When V7Al45 (C2/m) is calculated with RPBE//rev-vdW-DF2 (remark: not checked against measurements), the harmonic ΔG of formation at 200 °C is -0.132 eV per atom, the harmonic ΔG of formation at 300 °C is -0.128 eV per atom and the harmonic ΔG of formation at 400 °C is -0.124 eV per atom.
When gas-phase negative ion formation via e⁻ + CHFClBr → CHFCl + Br⁻ is calculated with PBE0-D3(BJ)//ωB97X-D3(BJ) (remark: not checked against measurements), the Eth (thermochemical, 0 K) is -0.58 eV.
When the reaction N-H* + Hf(OtBu)4 → N-Hf(OtBu)3* + tBuOH (Hf(OtBu)4 = tetrakis(tert-butoxo)hafnium) at a full inhibitor layer of acetylacetone (enol) (bound by Hacac + NH2* → C5H7O2* + NH3; 3.4 per nm²) on a-Si3N4 with an areal density of 4.3 per nm² for NH2 and 4.3 per nm² for NH (slab cell with a surface area of 1.16 nm²) is calculated with optB88-vdW//r2SCAN+rVV10 (remark: not checked against measurements; crowded by its periodic images; from a constrained structure, not a true saddle; its edge-sharing tetrahedra may be unusually reactive; one patch of a glass that a learned potential made; other bonds change too; the slab has a lower form), the ETS − EIS, with the adsorbed state as initial state (IS) is 8.16 eV.
When MoOCl4 (molybdenum oxide tetrachloride) (P-1) is calculated with r2SCAN+rVV10//rev-vdW-DF2 (remark: not checked against measurements; has imaginary modes), the harmonic-approximation Gibbs energy of formation, T = 200 °C, references solid Mo, p(O2) = 1 bar and p(Cl2) = 1 bar is -0.981 eV per atom, the harmonic-approximation Gibbs energy of formation, T = 300 °C, references solid Mo, p(O2) = 1 bar and p(Cl2) = 1 bar is -0.918 eV per atom and the harmonic-approximation Gibbs energy of formation, T = 400 °C, references solid Mo, p(O2) = 1 bar and p(Cl2) = 1 bar is -0.856 eV per atom.
We ran optB88-vdW//rev-vdW-DF2 on the elementary step SiBr(CH3)3* + * → Si(CH3)3* + Br* on W(110) (remark: the same calculation in rev-vdW-DF2 missed its lab check) and found that its reaction barrier measured from the adsorbed reactant is 0.38 eV and its saddle-point energy with respect to the gaseous reactant is -0.47 eV.
When wurtzite AlN doped with Si (6.25% of cation sites), charge-compensated by cation vacancies (2.08% of cation sites) ((0001) growth plane, -1% biaxial strain, one quasi-random Al44Si3N48 simulation cell, free of domain walls) is calculated with r2SCAN+rVV10 (remark: this method missed its lab check), the piezoelectric charge constant d33,f of a clamped film, perpendicular to the film plane is 3.33 pm/V.
We ran scalar-relativistic LDA on an isolated pair of neutral Cr and Fe atoms (lowest electronic state found, head-on collision, by centre-of-mass energy) (remark: not checked against measurements) and found that its r_min(E = 1 eV) is 1.351 Å, its r_min(E = 3 eV) is 1.306 Å, its r_min(E = 10 eV) is 1.208 Å, its r_min(E = 30 eV) is 1.072 Å, its r_min(E = 100 eV) is 0.878 Å and its r_min(E = 300 eV) is 0.689 Å.
When the reaction Ru(tmm)(CO)3 → Ru(tmm)(CO)2* + CO (Ru(tmm)(CO)3 = tricarbonyl(trimethylenemethane)ruthenium) at a full inhibitor layer of tris(dimethylamino)(methyl)silane (bound by SiMe(NMe2)3 + H* → SiC5H15N2* + C2H7N; 0.7 per nm²) on methylated amorphous SiO2 as a model for SiOCH, with 2.8 Si–CH3 nm⁻² and 1.4 OH nm⁻² (surface cell area 1.45 nm², p = 10 Pa) is calculated with transition-state theory on ωB97M-V//r2SCAN+rVV10 (remark: not checked against measurements; one patch of a glass that a learned potential made; the slab may have a lower form; with estimated vibrations), the activation energy for reaction out of the adsorbed state from the Arrhenius equation at 250 °C is 1.72 eV, the lg(k/s⁻¹) for the reaction starting from the adsorbed state, 250 °C is -3.5, the log10(k_−1/s⁻¹) for the reverse step at 250 °C is 9.7, the Arrhenius activation energy of the gaseous product's desorption step, 250 °C is 0.21 eV, the base-10 logarithm of the product desorption rate constant in s⁻¹ at 250 °C is 11.9 and the log10 of the fraction of impinging molecules that react at 250 °C is -16.4.